DFT results

tetragonal Cu$_4$Pd$_8$Y (I4/mmm, no. 139) was studied in r²SCAN, where its permittivity at 633 nm (ε1) equals -3.1 and its permittivity at 633 nm (ε2) equals 21.

orthorhombic BaNiP (Cmce, no. 64) was studied in r²SCAN, where its nearest neighbours (Ni–P) equals 2.17 Å and its nearest neighbours (Ba–Ni) equals 3.30 Å.